Computed values

compound  space group  case  method  remark  result
LaCoSb2  P4/nmm  neutral La-on-Co antisite, 32-atom cell  DFT (PBEsol)  -  near-Fermi-level density of states (DOS, window half-width ≈ 0.4 eV) 0.717 states/eV per atom; spin polarization near the Fermi level -7.95 %; highest spin magnetic moment among all atomic sites 0.837 Bohr magnetons
TaTiNb5Pd  Immm  -  DFT (PBEsol)  -  near-Fermi-level density of states (DOS, window half-width ≈ 0.4 eV) 1.219 states/eV per atom; ΔE_mix vs. I4/mmm Ta2Nb5Pd and I4/mmm Ti2Nb5Pd 0.408 meV atom⁻¹
Ag2CuSnS4  I-4  In_Sn, 1/4 substitution  DFT (PBEsol)  -  near-Fermi-level density of states (DOS, window half-width ≈ 0.4 eV) 0.546 states/eV per atom
Y4SbBi3  P2/c  neutral V_Sb, 32 atoms per supercell  HISS  doubtful: the average over energy may be far from the value at the Fermi level itself, and can even change the other way  near-Fermi-level density of states (DOS, window half-width ≈ 0.4 eV) 0.147 states/eV per atom
Co3Ni2Ag3  Cmmm  -  N12  -  near-Fermi-level density of states (DOS, window half-width ≈ 0.4 eV) 1.336 states/eV per atom; spin polarization near the Fermi level -76.80 %; highest spin magnetic moment among all atomic sites 1.715 Bohr magnetons
WMoRu5Co  Amm2  neutral W_Co, 32 atoms per supercell  DFT (r2SCAN)  -  near-Fermi-level density of states (DOS, window half-width ≈ 0.4 eV) 0.870 states/eV per atom
ZrRhGa  P-62m  Sc substituting for Zr, 16.7% Sc  DFT (PBEsol)  doubtful: the cell's symmetry or starting geometry may have kept it from a lower structure  near-Fermi-level density of states (DOS, window half-width ≈ 0.4 eV) 0.623 states/eV per atom
Pd3Au2AgSn6  C2/m  -  DFT (r2SCAN)  -  near-Fermi-level density of states (DOS, window half-width ≈ 0.4 eV) 0.345 states/eV per atom
ScPt7  Fm-3m  neutral Sc-on-Pt antisite (next to 12 Pt), 32-atom cell  DFT (r2SCAN)  -  near-Fermi-level density of states (DOS, window half-width ≈ 0.4 eV) 0.883 states/eV per atom
Ta3Mo2  I4/mmm  Pb_Mo, 1/10 substitution  DFT (r2SCAN)  -  near-Fermi-level density of states (DOS, window half-width ≈ 0.4 eV) 0.685 states/eV per atom
PdGa4Al  I4/mcm  -  DFT (r2SCAN)  doubtful  near-Fermi-level density of states (DOS, window half-width ≈ 0.4 eV) 0.236 states/eV per atom
Sc3Zr5N8  R-3m  C substituting for N (next to 3 Sc and 3 Zr), 1 in 16  r2SCAN+rVV10  -  near-Fermi-level density of states (DOS, window half-width ≈ 0.4 eV) 0.246 states/eV per atom